DFT results

crystal & symmetry & case & theory & volume [A^3/atom] \\
\hline
ordered Ti$_2$Sn$_{0.5}$Ge$_{0.5}$AsTe$_2$ & I-42m & at 6 GPa & BEEF-vdW & 19.6 \\
Nb$_2$Ta & C2/m & - & r2SCAN meta-GGA & 18.0 \\
Sr$_6$Te$_2$S$_3$Se & C2 & - & DFT (PBEsol) & 30.2 \\
Mo$_3$Mn & Cmmm & - & vdW-DF-cx & 14.5 \\
Ga$_7$As$_4$Sb$_3$ & R3m & at 2 GPa & MACE-MPA-0 (machine-learned potential) & 25.4 \\
TaRu$_2$ & Cmmm & - & OFR2 & 14.8 \\
LaAg2Pt3 & Cmmm & - & BEEF-vdW & 20.5 \\
In5P3As2 & R3m & - & DFT-LDA & 26.0 \\